r2SCAN+U gives KTl$_2$Co$_2$F$_7$ (space group C2, monoclinic) an n-type DOS effective mass of 2.3 m₀, a CB effective density of states at room temperature of 8.9e+19 cm⁻³, an energy separation to the next conduction band of the same spin of 0.01 eV, a hole effective mass m$_p$* of 34 m₀, a valence-band density-of-states effective mass of 19 m₀ and an effective density of states for holes at room temperature of 2.1e+21 cm⁻³. r2SCAN+U predicts that CaFeAs2O7 (space group P21/c) has an n-type DOS effective mass of 0.48 m₀, a CB effective density of states at room temperature of 8.3e+18 cm⁻³, an energy separation to the next conduction band of the same spin of 0.81 eV, a valence-band density-of-states effective mass of 27 m₀, an effective density of states for holes at room temperature of 3.6e+21 cm⁻³ and a splitting between the top valence band and the next same-spin band of 0.00 eV. r2SCAN+U predicts that Na$_3$TiCl$_6$ (sodium hexachlorotitanate(III)) (space group P2$_1$/c, monoclinic) has an n-type DOS effective mass of 3.6 m₀, a CB effective density of states at room temperature of 1.7e+20 cm⁻³, an energy separation to the next conduction band of the same spin of 0.00 eV, a separation between E$_c$↑ and E$_c$↓ of 0.66 eV, a hole effective mass m$_p$* of 11 m₀ and a valence-band density-of-states effective mass of 8.0 m₀. r2SCAN+rVV10 predicts that Ba$_2$AlSbTe$_5$ (space group Cmc2$_1$, orthorhombic) has an n-type DOS effective mass of 0.65 m₀, a CB effective density of states at room temperature of 1.3e+19 cm⁻³, an energy separation to the next conduction band of 0.00 eV, a hole effective mass m$_p$* of 0.53 m₀, a valence-band density-of-states effective mass of 0.95 m₀ and an effective density of states for holes at room temperature of 2.3e+19 cm⁻³. r2SCAN+U gives LiMn(PO$_4$)(OH) (lithium manganese hydroxyphosphate) (space group P$\bar{1}$, triclinic) an n-type DOS effective mass of 3.2 m₀, a CB effective density of states at room temperature of 1.4e+20 cm⁻³, an energy separation to the next conduction band of the same spin of 1.14 eV, a hole effective mass m$_p$* of 6.6 m₀, a valence-band density-of-states effective mass of 8.7 m₀ and an effective density of states for holes at room temperature of 6.4e+20 cm⁻³. r2SCAN+rVV10 predicts that K$_2$DyTmSe$_4$ (space group P2/m, monoclinic) has an n-type DOS effective mass of 1.1 m₀, a CB effective density of states at room temperature of 3.1e+19 cm⁻³, an energy separation to the next conduction band of 0.01 eV, a hole effective mass m$_p$* of 0.68 m₀, a valence-band density-of-states effective mass of 1.3 m₀ and an effective density of states for holes at room temperature of 3.8e+19 cm⁻³. r2SCAN meta-GGA gives CuCdPdO4 (space group Imma) an n-type DOS effective mass of 0.46 m₀, a CB effective density of states at room temperature of 7.8e+18 cm⁻³, an energy separation to the next conduction band of the same spin of 0.26 eV, a hole effective mass m$_p$* of 5.8 m₀, a valence-band density-of-states effective mass of 7.8 m₀ and an effective density of states for holes at room temperature of 5.4e+20 cm⁻³. r2SCAN meta-GGA predicts that La$_3$AlTiS$_7$ (space group P6$_3$, hexagonal) has an n-type DOS effective mass of 4.5 m₀, a CB effective density of states at room temperature of 2.4e+20 cm⁻³, an energy separation to the next conduction band of the same spin of 0.47 eV, a separation between E$_c$↑ and E$_c$↓ of 0.26 eV, a hole effective mass m$_p$* of 1.9 m₀ and a valence-band density-of-states effective mass of 4.7 m₀.